Relaxed structures from a DFT study of Al on Ga's site next to Sn on Ga's site in Ga2O3 (C2/m); on the Ga site with 6 O at 1.94 to 2.07 Å

They can include metastable forms, forms that only their symmetry keeps from distorting, and reference structures, such as a clean host or a free molecule. Many lattices were held, and may come from another functional. Learned potentials proposed many of the starting structures, and made any amorphous part.

A supercell with the defect (1 Al, 66 Ga, 102 O and 1 Sn atoms, charge +1), relaxed in r2SCAN:
170
Lattice="-3.3507 -4.5598 -11.2842 -1.3888 -12.1593 5.641 -10.8679 6.0797 -5.6454" pbc="T T T"
Ga -13.521 -1.52 -15.262
Ga -13.521 1.518 -15.264
O -13.057 -4.555 -13.489
O -13.034 -1.511 -13.491
O -13.049 1.517 -13.489
Ga -10.175 -3.048 -12.95
Ga -10.243 -0.034 -12.969
O -9.179 -4.565 -12.655
O -9.183 -1.513 -12.664
Ga -13.39 -6.081 -12.335
Ga -13.39 -3.031 -12.331
Ga -13.42 0.001 -12.329
O -11.512 -6.076 -11.644
O -5.388 -4.559 -11.641
O -11.507 -3.038 -11.642
O -11.527 -0.001 -11.637
O -13.567 -7.599 -10.935
O -7.443 -6.085 -10.925
O -13.563 -4.558 -10.932
O -7.442 -3.04 -10.931
O -13.567 -1.516 -10.93
Ga -11.685 -7.588 -10.253
Ga -11.688 -10.631 -10.246
Ga -5.554 -6.086 -10.241
Ga -11.676 -4.559 -10.237
Ga -5.55 -3.053 -10.235
Ga -11.685 -1.52 -10.238
Ga -11.687 1.523 -10.241
O -9.769 -10.63 -9.863
O -9.782 -7.58 -9.937
O -3.65 -6.081 -9.91
O -9.767 -4.561 -9.905
O -9.772 -1.521 -9.922
O -9.756 1.529 -9.946
Ga -8.786 -9.087 -9.662
Ga -8.77 -6.077 -9.608
Ga -8.778 -3.04 -9.621
Ga -8.803 -0.003 -9.591
O -12.046 -12.161 -9.103
O -12.04 -9.104 -9.09
O -5.918 -7.606 -9.084
O -12.03 -6.081 -9.074
O -5.924 -4.567 -9.081
O -12.035 -3.039 -9.082
O -5.914 -1.53 -9.076
O -12.021 0.004 -9.081
O -12.031 3.039 -9.084
O -8.311 -12.214 -7.889
O -8.347 -8.99 -7.856
O -8.3 -3.039 -7.85
O -8.339 -6.121 -7.821
O -8.297 0.001 -7.839
Ga -5.366 -10.636 -7.327
Ga -11.61 -9.063 -7.316
Ga -5.466 -7.597 -7.306
Ga -11.549 -6.081 -7.3
Ga -5.448 -4.562 -7.309
Ga -11.563 -3.04 -7.308
Ga -5.443 -1.522 -7.297
Ga -11.565 0 -7.302
Ga -11.57 3.039 -7.307
O -4.43 -12.171 -7.008
O -10.66 -10.636 -7.047
O -4.434 -9.096 -7.008
O -10.524 -7.598 -6.999
O -4.459 -6.085 -7.01
O -10.565 -4.556 -7.012
O -4.452 -3.045 -7.015
O -10.567 -1.519 -7.017
O -10.567 1.521 -7.024
O -10.574 4.559 -7.018
Ga -8.667 -13.745 -6.692
Sn -8.679 -10.621 -6.691
Al -8.678 -7.531 -6.665
Ga -8.663 -4.557 -6.699
Ga -2.548 -3.043 -6.685
Ga -8.662 -1.523 -6.682
Ga -8.665 1.522 -6.677
O -6.785 -13.664 -6.004
O -6.727 -10.625 -6.011
O -12.914 -9.11 -5.999
O -6.837 -7.609 -6.031
O -12.899 -6.085 -6.007
O -6.789 -4.572 -6.005
O -6.779 -1.523 -5.996
O -6.776 1.52 -6.006
O -8.834 -12.165 -5.267
O -8.848 -9.047 -5.295
O -8.844 -6.134 -5.313
O -2.707 -4.56 -5.284
O -8.833 -3.047 -5.289
O -2.711 -1.519 -5.288
O -8.83 -0.001 -5.286
O -8.836 3.038 -5.289
Ga -6.91 -12.186 -4.564
Ga -6.91 -9.085 -4.576
Ga -13.086 -7.593 -4.596
Ga -6.951 -6.072 -4.61
Ga -6.951 -3.039 -4.594
Ga -6.944 -0.004 -4.595
Ga -6.949 3.033 -4.61
O -5.036 -15.199 -4.271
O -5.019 -12.161 -4.273
O -5.021 -9.115 -4.277
O -11.177 -7.588 -4.271
O -5.045 -6.085 -4.278
O -11.16 -4.559 -4.276
O -5.044 -3.045 -4.275
O -11.166 -1.517 -4.268
O -5.038 -0.008 -4.279
O -11.165 1.518 -4.27
Ga -4.026 -13.686 -3.978
Ga -4.023 -10.638 -3.981
Ga -10.191 -9.097 -3.956
Ga -4.03 -7.591 -3.981
Ga -10.165 -6.077 -3.984
Ga -4.048 -4.563 -3.985
Ga -10.168 -3.038 -3.982
Ga -4.045 -1.527 -3.981
Ga -10.163 0 -3.982
O -7.295 -10.631 -3.464
O -7.297 -7.589 -3.44
O -7.314 -4.566 -3.446
O -7.305 -1.521 -3.436
O -7.297 1.519 -3.44
O -3.566 -13.686 -2.203
O -3.563 -10.643 -2.209
O -9.686 -9.116 -2.201
O -3.562 -7.6 -2.209
O -9.695 -6.081 -2.209
O -3.566 -4.567 -2.213
O -9.689 -3.041 -2.209
O -3.565 -1.533 -2.209
O -3.568 1.495 -2.216
Ga -6.834 -10.638 -1.674
Ga -6.828 -7.597 -1.664
Ga -6.834 -4.563 -1.673
Ga -6.823 -1.526 -1.664
O -5.835 -12.158 -1.391
O -5.832 -9.12 -1.388
O -5.834 -6.079 -1.357
O -11.963 -4.56 -1.373
O -5.83 -3.049 -1.382
Ga -3.922 -12.162 -1.051
Ga -3.919 -9.126 -1.058
Ga -3.92 -6.082 -1.057
Ga -10.054 -4.559 -1.052
Ga -3.922 -3.049 -1.053
Ga -10.058 -7.594 -1.042
Ga -3.921 -0.024 -1.049
O -2.033 -9.12 -0.359
O -8.16 -7.594 -0.356
O -2.035 -6.08 -0.353
O -8.162 -4.566 -0.358
O -2.037 -3.044 -0.358
O -4.09 -10.64 0.347
O -4.087 -7.601 0.34
O -4.089 -4.563 0.349
O -10.223 -6.078 0.354
Ga -2.2 -10.64 1.039
Ga -2.201 -7.602 1.04
Ga -2.201 -4.561 1.04
O -6.429 -9.135 1.358
Ga -5.426 -10.654 1.648
Ga -5.44 -7.617 1.602
O -2.567 -12.152 2.203
O -2.563 -9.118 2.202
O -2.579 -6.079 2.212
Ga -2.09 -12.16 3.975
Ga -2.088 -9.123 3.975
